Simulation summary

r2SCAN meta-GGA predicts that MnCoAl2 (P42/mmc) (remark: not an altermagnet) has a spin polarisation of a current along its best direction of 0.00 %, a largest altermagnetic splitting of 0.00 eV and a mean altermagnetic splitting of 0.000 eV.
r²SCAN+rVV10 gives SnSF2 (P21/m) a magnetic moment of 0.00 μB/atom.
r²SCAN+U predicts that Ni$_{2}$HfO$_{4}$ (I4$_{1}$/amd) has a formation energy of -2.28 eV/atom.
DFT (PBEsol) gives Co$_{4}$Pd$_{6}$Pt$_{4}$Be (I4/mmm) an energy above competing phases of 35 meV/atom and a states at Fermi level of 0.97 per eV per atom.
r2SCAN meta-GGA predicts that CeYPaO$_{6}$ (P3m1) has a formation energy of -3.90 eV/atom.
r²SCAN+U predicts that CaCu$_{2}$O$_{3}$ (Pmmn) has a volume of 12.1 Å³/atom.
r²SCAN+U+rVV10 gives CuFeGaGeO$_{6}$ (Cm) a density of 5.52 g/cm³ and an energy above competing phases of 104 meV/atom.
r²SCAN+U gives CaMn$_{8}$Fe$_{15}$O$_{32}$ (P$\bar{1}$) a bulk modulus of 166 GPa.
HSE06 hybrid DFT predicts that RbNaLiMn$_{3}$P$_{3}$ (P4mm) has a computed band gap of 1.53 eV.
r2SCAN meta-GGA predicts that Cr$_{5}$B$_{2}$As (I4/mcm) has a formation energy of -0.21 eV/atom.
r²SCAN+U gives CuAuCrO5 (C2/m) a formation energy of -1.02 eV/atom.
r2SCAN meta-GGA predicts that Sc$_{3}$Al$_{5}$O$_{12}$ (Ia$\bar{3}$d) has a bulk modulus of 194 GPa.